Simulation summary

Calculations on Sc2Pd2Tl (Cmmm) with r²SCAN yield a net moment of 0.00 μB per atom.